Compound; Symmetry; Case; Functional; Result
As2I2SSe; Pmn21, #31; -; PET-MAD-S 1.6+D3(BJ) (machine-learned potential); enthalpy of formation -0.32 eV/atom
CaLa; P4/mmm; 1 + 1 superlattice; PBEsol; "density of states N(E) averaged over approximately E_F ± 0.4 eV 1.693 states/eV per atom; unscreened plasma energy averaged over polarisation directions 3.872 eV; Drude ħω_p (ab-plane component) 4.062 eV; bare c-axis plasma frequency ω_p,c 3.459 eV; (ρλ)_avg over directions 12.98 10⁻¹⁶ Ω m²; basal-plane ρλ 11.74 10⁻¹⁶ Ω m²"
InSe; -; two-dimensional (2D) nanosheet; HSEsol; calculated energy gap 2.39 eV
ordered CdTe0.5Se0.5; C2/m, #12; -; PBE; mean Te–neighbor distance (6 nearest neighbors) 3.059 Å